Calculated properties

formula & system & theory & remark & net number of Ru atoms deposited per unit area per cycle at 200 °C [atoms/nm²] & net number of Ru atoms deposited per unit area per cycle at 300 °C [atoms/nm²] \\
\hline
thermal ALD of Ru on Ru(10-11) using Ru(Me-amd)2(CO)₂ and Si₂H₆ & doses: 10 Pa for 2 s then 100 Pa for 10 s, with 5 s purges, Me-amd: N,N'-dimethylacetamidinate & a mean-field microkinetic model on r2SCAN+rVV10//rev-vdW-DF2 (worse than guessing on published processes) & this model missed its lab check; the precursor already loosens a ligand as it lands; the model has no sink for the precursor's carbon, so any that stays limits growth; no growth of Ru, with solid SiC favoured; that may be false, as this functional puts deposition too far uphill & 0.00 & 0.00 \\